DFT results

crystal; space group; measured; theory; computed band gap [eV]
Ag2Si4BiAs5; P1; -; HSE06; 0.30
magnesium tungstate (MgWO4); No. 15; MgWO4 (wolframite, P2/c): band gap = 4.06 eV (direct, optical absorption); vdW-DF-cx; 3.93